Calculated properties

Crystal & Space group & System & Theory & Remark & Result \\
\hline
gaseous Te(SiMe3)2 & - & name: bis(trimethylsilyl)tellurium & G0W0@ωB97X-D3(BJ)//ωB97X-D3(BJ) & not checked against measurements & binding energy of occupied level 2 (counted from the highest, with levels of like energy grouped) 9.1 eV; binding energy of occupied level 3 (counted from the highest, with levels of like energy grouped) 9.6 eV; binding energy of occupied level 4 (counted from the highest, with levels of like energy grouped) 11.1 eV; binding energy of occupied level 5 (counted from the highest, with levels of like energy grouped) 11.2 eV; binding energy of occupied level 6 (counted from the highest, with levels of like energy grouped) 13.6 eV; binding energy of occupied level 7 (counted from the highest, with levels of like energy grouped) 13.9 eV \\
glassy Hf2Si2O5N2 & - & reaction Si-O + HCl → Si-Cl + H-O of one molecule with one Si-O bond, one bond chosen for a low TS, 1.61 Å long, coordination 3 O + 1 N at the attacked Si and 2 Si at the leaving O, angle at that O 176° & PBE0-D3(BJ) on r²SCAN+rVV10 geometries & barely checked against measurements; a learned potential made the glass; probably about 0.2 eV too low, to judge by coupled cluster on molecules; the search is unsure in glasses with a metal; includes the molecule's move from another atom, where it may react more easily; the attacked bond doesn't fully break; a higher saddle may lie on the way & activation barrier (from the molecule's lowest state beside the bond) 0.78 eV \\
Al3Sc (scandium trialuminide) & Pm-3m, #221 & randomly placed Ga atoms on Al sites, c = 25.0/100 per lattice site, or 33% relative to Al sites only & LDA on PBEsol geometries & - & density of states at the Fermi level 0.36 states/(eV atom) \\
diffusion of the interstitial H in bulk IrAl & - & - & DFT-PBEsol & the same calculation in r2SCAN missed its lab check & migration barrier 0.56 eV \\
α-PbO2-type TiO2 with 1 Sc for Ti and 1 V for Ti in 16 formula units & - & lowest arrangement found, stress-free & DFT-PBEsol & the same calculation in r2SCAN+rVV10 missed its lab check; these methods wrongly put other TiO2 phases below rutile; the α-PbO2-type cell's phonons weren't tested & energy relative to the rutile phase -24.6 meV per formula unit \\
monolayer of MoS2, then modified (S replaced by 2 O: 11.5 per nm²) & - & recoil ejection of MoO4 from the surface, collective kick of the MoO4 unit (shared ligands in) along the surface normal, outward, 2 Mo–O and 3 O–Mo bonds to the surface, Mo at −1.85 Å relative to the highest atom, 1.40 nm² cell, 0 K, one 24.06 eV trajectory & r²SCAN molecular dynamics & - & angle of its flight from the normal (as the MoO3 comes clear) 23 degrees; kinetic energy of its lateral motion (as the MoO3 comes clear) 0.45 eV; kinetic energy of its rotation and vibration (as the MoO3 comes clear) 3.52 eV; kinetic energy of the slab (as the MoO3 comes clear) 5.03 eV; largest displacement in the slab (as the MoO3 comes clear) 4.21 Å \\
the reaction CH3NH* → CH2NH* + H* on Al-terminated Ni2Al3(10-11) & - & - & harmonic transition-state theory on optB88-vdW//rev-vdW-DF2 & the same calculation in rev-vdW-DF2 missed its lab check on barriers; the barrier may be too low, as DFT didn't follow the whole path & log10 of the forward rate constant in s⁻¹ (200 °C) 0.4; log10 of the forward rate constant in s⁻¹ (300 °C) 2.6; log10 of the forward rate constant in s⁻¹ (400 °C) 4.2; log10 of the backward rate constant in s⁻¹ (300 °C, per site at unit coverages) 1.6 \\
Zr(cyclo[C(CH2)CHCHCHCH]) adsorbed on Al-terminated D023-ZrAl3(110) & - & - & rev-vdW-DF2 & - & shortest bond from adsorbate Zr to surface Al 2.77 Å; shortest bond from adsorbate C to surface Al 2.40 Å; longest Zr-C bond length within the adsorbate 2.62 Å; longest C-C bond length within the adsorbate 1.45 Å \\
aqueous conversion of [La(SO4)(OH)(H2O)6] (distorted dodecahedral, singlet, ligand bound by 1 sulfuryl O) to [La(SO4)(OH)(H2O)3] (octahedral, singlet, ligand bound by 2 sulfuryl O) & - & balanced by liquid water; ligand, in any protonation state: sulfate & LC-ωPBE-D3(BJ)/SMD//B3LYP-D4 with no outer waters & not checked against measurements & standard Gibbs energy change at 25 °C -13.5 kJ/mol \\
CH3O-precovered (3.9 nm⁻²), Si-terminated NbSi2(10-12) with adsorbed SiH3N(CH3)2 & - & 1.53 nm² surface supercell & rev-vdW-DF2 & an adsorbed state may be short-lived & longest Si-H bond length within the adsorbate 1.90 Å \\
wurtzite GaN & P63mc & Ge on Ga's site next to Mn on Ga's site, charge +1, spin 2, about C1 symmetry, nucleus: Ga with 4 N at 1.93 to 1.97 Å, 3.18 Å from the atom with the most spin & r²SCAN on HSE06 geometries & - & quadrupole coupling eQVzz/h of ⁶⁹Ga 7.38 MHz; net spin on the atom (in its Voronoi cell) 0.011 electrons \\
Ta3B4 & Immm & - & hybrid DFT (HSE06) & not checked against measurements & ballistic conductance per area (across the (111) plane) 0.713 ×10¹⁵ S/m²; ballistic conductance per area (mean over all planes) 0.696 ×10¹⁵ S/m² \\
reaction Ir(cod)Cp(g) + 1/2 CH3OH(g) → Ir(s) + cod(g) + CpH(g) + 1/2 HCHO(g) & - & cod: 1,5-cyclooctadiene & r²SCAN+rVV10//rev-vdW-DF2 & this method missed its lab check, putting depositions too far uphill & electronic reaction energy 0.59 eV; reaction free energy with each gas at 1 bar (200 °C) -0.42 eV; reaction free energy with each gas at 1 bar (300 °C) -0.61 eV; reaction free energy with each gas at 1 bar (400 °C) -0.80 eV \\
TaN(100) (cubic, clean, distorted) & - & Hf atom (bonded to 4 I, and to N of the surface) of intact adsorbed HfI4, surface coverage 0.65 nm⁻² & PBEsol ΔSCF on r²SCAN+rVV10 geometries & not checked against measurements; the thin slab distorts; the surface is metastable, as it has a lower form; the slab is probably too thin, so it may be 0.4 eV off; less sure for a transition metal in a compound & core-level Hf 4f7/2 binding-energy shift (relative to Hf bonded to 4 I in gaseous HfI4, after adding the adsorbate-free surface's work function) -4.21 eV \\
adsorbate-free β-Si3N4(0001) & - & C atom (in C6H14NSi; bonded to 3 H and C; one of 2 alike) of reacted SiH3(NiPr2) (split into C6H14NSi (on N and Si), H (on Si) and 2 × H (on N)), surface coverage 0.67 nm⁻² & r²SCAN+rVV10 & the surface is metastable, as it has a lower form; other products may be lower & bond length C-H 1.09 Å; bond length C-C 1.53 Å; height above the adsorbate-free surface's top heavy atom 3.8 Å \\
α-Al2O3(0001), chlorinated, 5.1 terminal Cl plus 5.1 bridging OH per nm² & - & reaction O-H* + AlMe2(OiPr) → O-AlMe(OiPr)* + CH4 (first ligand exchange), surface cell area 1.37 nm² & r²SCAN+rVV10 & - & zero-point correction to the activation barrier (from the adsorbed state) -0.08 eV; zero-point correction to the transition-state energy (relative to the separated reactants) -0.05 eV; zero-point correction to the adsorption energy before reaction 0.03 eV; zero-point correction to the reaction energy (from the separated reactants to the separated products) 0.00 eV \\
Sb on Si's site near the interface of SiO2 on Si0.75Ge0.25(001) strained to Si & - & a-SiO2 side, 1.7 Å from interface 1, site with 4 O nearest neighbors & TASK & one site in one model; shallow levels aren't counted; includes a wider rearrangement of the stack & stable charge with the Fermi level at the VBM of Si0.75Ge0.25 0.00 e; stable charge with the Fermi level at the CBM of Si0.75Ge0.25 -1 e \\
TiN(111), with a full layer of NH in the places of the next N & - & Mg atom (in C5H5Mg; bonded to 5 C, and to 3 N of the surface) of the adsorbed product of the step N-H* + MgCp2 → N-Mg(C5H5)* + CpH, coverage 1.08 per nm² & PBEsol ΔSCF on r²SCAN+rVV10 geometries & not checked against measurements; an idealized termination; the product may have lower forms & core-level Mg 2p3/2 binding-energy shift (relative to Mg bonded to 10 C in gaseous MgCp2, after adding the adsorbate-free surface's work function) -3.76 eV \\
polar orthorhombic (Pca21) Hf0.5Zr0.5O2 with Be on 3.12% of the cation sites and compensating vacancies on 1.56% of the O sites & - & (111) film, -2% biaxial strain, Zr16Hf15BeO63 SQS cell, homogeneous polarization switching via Pbcm with O crossing the cation planes & r²SCAN+rVV10 & - & volume per cation site (at the transition state) 32.31 Å³; calculated band gap (at the transition state) 4.0 eV \\
amorphous In-Ga-Zn-O (In:Ga:Zn = 3:1:1) & - & O atom (bonded to 4 In; 2.86 Å from the defect) at interstitial H (charge +1; as a hydroxyl; nearest metals In at 2.3 Å, In at 2.6 Å, In at 2.7 Å, In at 2.9 Å and In at 3.3 Å) & DFT (r2SCAN) & not checked against measurements; a learned potential made the glass; includes a lasting rearrangement of the glass; without the cell's charged background, about 0.2 eV higher per unit of positive charge; with the core hole its sign may differ & initial-state O 1s binding-energy shift (relative to its element's mean in the defect-free film) -0.41 eV; initial-state O 1s binding-energy shift (relative to the same atom without the defect) -0.39 eV \\
cubic boron nitride & - & point defect B(i), total magnetization (μB): 0 for q = +1, 1 for q = 0, metastable minimum for q = +1 & DFT (r2SCAN) & this method missed its lab check & transition level above valence band (+1/0) 2.05 eV; transition level below conduction band (+1/0) 2.94 eV \\
Hf(NH2)Cp2 adsorbed on Hf/N-terminated HfN(100) & - & - & r²SCAN+rVV10//rev-vdW-DF2 & the same calculation in rev-vdW-DF2 missed its lab check & formation energy (against Hf(s), CH4(g), NH3(g) and H2(g)) 8.09 eV \\
gas-phase ion-pair formation e⁻ + TeCl(NMe2) → TeCl⁻ + NMe2⁺ (rearranged) + e⁻ & - & - & PBE0-D3(BJ)//ωB97X-D3(BJ) & not checked against measurements & thermochemical threshold energy at 0 K 5.53 eV \\
hydroxylated (101) face of α-cristobalite (SiO2) bearing 4.9 Q³ silanols per nm² & - & etch step (*O)SnF3 + H2O(g) → *OH + SnF3(OH)(g) (H2O breaking the last Sn-O back bond; once the site has reacted with 2 HF; Sn in place of the reacting Si atom; the site also has a dative bond to *OH), 1.63 nm² supercell & r²SCAN+rVV10 & other bonds change too; the saddle may be that of another motion & zero-point correction to the activation barrier (from the adsorbed state) -0.02 eV; zero-point correction to the transition-state energy (relative to the separated reactants) 0.11 eV \\
Si(111), with one CH3 on each top Si atom & - & surface Si atom (bonded to 3 Si, and to C of the adsorbate; 1.9 Å below the adsorbate-free surface's top heavy atom) beside reacted CF2 (turned into C2H3F2 (with CH3 from the slab, on Si)), coverage 0.87 per nm² & HSE06 ΔSCF on r²SCAN+rVV10 geometries & other products may be lower & core-level Si 2p3/2 binding energy (from the vacuum level of the adsorbate-free surface, calibrated to one measured line) 103.56 eV; core-level Si 2p3/2 binding-energy shift (relative to the substrate's own line) 0.41 eV \\
Cd atom dissolved interstitially in amorphous InGaZnO4 & - & charge q = +2, average of all cells & DFT (r2SCAN) & not checked against measurements; a learned potential made the glass; a lower path may be missing; the glass settles at the lowest site, which raises the barrier & barrier to migrate 10 Å from its lowest site 2.31 eV \\
SiF3N(CH3)2 adsorbed on a Si-terminated ZrSi2(021) slab (axes c < a < b) & - & - & detailed balance with unit sticking on r²SCAN+rVV10//rev-vdW-DF2 & the same calculation in rev-vdW-DF2 missed its lab check on binding energies & log10 of the desorption rate constant in s⁻¹ (200 °C) 11.6; log10 of the desorption rate constant in s⁻¹ (300 °C) 12.4; log10 of the desorption rate constant in s⁻¹ (400 °C) 12.9 \\
aqueous equilibrium [Au(H2O)2]⁺ + C10H12N2O8⁴⁻ ⇌ [Au(C10H13N2O8)(OH)]³⁻ + H2O & - & ligand, in any protonation state: ethylenediaminetetraacetate & ωB97M-V/C-PCM//B3LYP-D4 with no outer waters & the same calculation in ωB97M-V/SMD missed its lab check & log10 of the binding constant at 25 °C 28.2 \\
amorphous In-Zn oxide (In:Zn = 1:1) & - & O atom (bonded to 3 In and 1 Zn; 2.87 Å from the defect) at an O vacancy (charge 0; the missing O was bonded to 2 In and 2 Zn; nearest metals In at 1.7 Å, In at 2.0 Å, Zn at 2.1 Å, Zn at 2.5 Å and In at 3.6 Å) & DFT (r2SCAN) & not checked against measurements; a learned potential made the glass; with the core hole its sign may differ & initial-state O 1s binding-energy shift (relative to its element's mean in the defect-free film) 0.05 eV; initial-state O 1s binding-energy shift (relative to the same atom without the defect) 0.07 eV \\
amorphous indium zinc oxide with an atomic In:Zn ratio of 1:5 & - & O atom (bonded to 1 In and 3 Zn at 1.95 to 2.13 Å), defect-free, melt-quenched sample 3 & LAK on r²SCAN geometries & such values missed their lab check; a learned potential made the glass; the sign means little, as η is near 1 & quadrupole coupling C_Q of ¹⁷O 2.84 MHz \\
reaction Ni(iPr-amd)2(g) + SiH3Cl(g) → NiSi(s) + 2 CH3CH(CH3)NCHCH3(g) + 4/3 CH3CCH(g) + 2 HCN(g) + 10/3 H2(g) + HCl(g) & - & iPr-amd: N,N'-diisopropylacetamidinate & ωB97M(2) with measured sublimation enthalpies and rev-vdW-DF2's formation energy of the solid & the same calculation in ωB97M-V missed its lab check & reaction enthalpy at 298 K 5.48 eV \\
Al(CH3)2Cl on Al-terminated Al3Ti(110) with 17.1 preadsorbed Al atoms per nm² & - & 1.4 nm² surface supercell & optB88-vdW//rev-vdW-DF2 & the same calculation in rev-vdW-DF2 missed its lab check on clean surfaces & adsorption energy (negative if bound) -1.04 eV \\